Computed values

monoclinic Ge2SeS3 in #8; PET-OMAD-S (machine-learned potential) (remark: doubtful: it includes the strain energy of another functional's geometry); mixing energy relative to GeSe2 and GeS2 in the Ibam structure 2.515 meV/atom
GeSeS in Ima2; B3LYP (remark: doubtful: it includes the strain energy of another functional's geometry); mixing energy relative to GeSe2 and GeS2 in the Ibam structure 0.070 meV/atom